Simulation summary

Within AM05, Cd$_9$Li (P4/mmm) is found to have an average DOS within approximately ±0.2 eV of the Fermi level of 0.342 states/eV per atom.
Hf2CrIn (P4/mmm) was studied in HSE03+SOC, where its average DOS within approximately ±0.2 eV of the Fermi level equals 0.408 states/eV per atom and its Fermi-surface average of v$_F$ equals 4.016 10⁵ m/s.